## Co<sub>2</sub>AgPd<sub>2</sub>Si<sub>5</sub> (cobalt silver palladium silicide) in P4mm, #99
PET-OMat-S (machine-learned potential) results
formation energy from the elements: -0.16 eV per atom

## MgZnTe2 in R3m
AM05 results
formation energy from the elements: -0.52 eV per atom

## Fe7Pt8Ni in Cmmm
MACE-MPA-0 (machine-learned potential) results
formation energy from the elements: -0.22 eV per atom

## ZnSnO<sub>2</sub> (zinc tin oxide) in P4mm, #99
DFT (LDA) results
formation energy from the elements: -1.35 eV per atom

## ordered WS<sub>1.5</sub>Se<sub>0.5</sub> in P-3m1, #164
MACE-MPA-0+D3(BJ) (machine-learned potential) results
formation energy from the elements: -0.86 eV per atom

## KLiTaNbO<sub>6</sub> in R3, #146
DFT-PBEsol results
formation energy from the elements: -2.66 eV per atom

## MgCdZn<sub>2</sub>O<sub>4</sub> (magnesium cadmium zinc oxide) in P4mm, #99
DFT (LDA) results
formation energy from the elements: -1.57 eV per atom

## Li<sub>2</sub>PbO<sub>2</sub> (lithium lead oxide) in C2/c, #15
revPBE results
remark: doubtful: it includes the strain energy of another functional's geometry
formation energy from the elements: -1.35 eV per atom

## Ti<sub>2</sub>GeO<sub>6</sub> in C222, #21
WC results
formation energy from the elements: -2.54 eV per atom

## In<sub>3</sub>B<sub>5</sub>As<sub>8</sub> in Pm, #6
DFT-r2SCAN results
formation energy from the elements: 0.18 eV per atom

## Hg<sub>2</sub>PI in R3m, #160
PBE+D3 results
remark: doubtful: it includes the strain energy of another functional's geometry
formation energy from the elements: -0.10 eV per atom

## Ba4EuAl2Si7 in C2/m
PBE+U results
formation energy from the elements: -0.40 eV per atom